Calculated properties

the gas-phase reaction RhCl(CO)2 + SiH4 → RhH(CO)2 + SiH3Cl / r2SCAN-D4//PBE0-D3(BJ) (remark: not checked against measurements) / reaction enthalpy change, ΔH_rxn (298 K): 12.9 kJ mol⁻¹